Computed values

We ran DFT (LDA) on orthorhombic WPtGe [Pnma, orthorhombic] (remark: doubtful: it includes the strain energy of another functional's geometry) and found that its E_form is 0.02 eV atom⁻¹.